| Crystal | Space group | System | Functional | Remark | Result |
|---|---|---|---|---|---|
| RuSi | Pm-3m | Sb migration by the vacancy mechanism, on Si's site, paired with a vacancy of Si | optB86b-vdW on r2SCAN geometries | not checked against measurements | solute-vacancy binding energy (positive if they attract) 0.51 eV |
| W(CH3)6 + Zn(C2H5)2 → W(C2H5)(CH3)5 + Zn(C2H5)(CH3) (gas-phase ligand exchange) | - | - | PBE0-D3(BJ)//ωB97X-D3(BJ) | not checked against measurements | transition-state enthalpy at 298 K (relative to the separated reactants, singlet path, step 2 of 2) 16.0 kJ/mol |
| baddeleyite-type HfO2 | - | iridium-on-hafnium substitution, charge +2, spin 3/2, about C1 symmetry, nucleus: O with 1 Ir at 1.86 Å and 2 Hf at 2.17 to 2.23 Å, 1.86 Å from the atom with the most spin | HSE06 | the ground state is unsure | principal ¹⁷O hyperfine value (smallest in size) 8.46 MHz; principal ¹⁷O hyperfine value (middle in size) -12.4 MHz; principal ¹⁷O hyperfine value (largest in size) -22.6 MHz; core-polarization part of the isotropic ¹⁷O hyperfine coupling 13.3 MHz |
| aqueous hydrolysis of the Si-O bond of Si(NH2)(OH)2-OSiH3 (SiON cluster model) assisted by NH3 | - | with 3 extra explicit water molecules and 1 M etchant, via an associative route | ωB97M-V/SMD//B3LYP-D4 | this method missed its lab check | Gibbs energy of the reactant complex relative to the separated reactants (25 °C) 22.9 kJ/mol; Gibbs energy of the first transition state relative to the separated reactants (Si-O forms and H transfer, 25 °C) 45.6 kJ/mol; Gibbs energy of the intermediate relative to the separated reactants (adduct, 25 °C) 15.3 kJ/mol; Gibbs energy of the second transition state relative to the separated reactants (Si-O breaks, 25 °C) 58.7 kJ/mol; Gibbs energy of the product complex relative to the separated reactants (25 °C) 29.3 kJ/mol |